DFT results

## TaW3Se5Te3 (Pm), -0.75% uniaxial strain along [100]
PBE+D3(BJ) results
energy relative to the unstrained structure: 0.638 meV/atom
axial stress under uniaxial loading (tensile positive): -1.209 GPa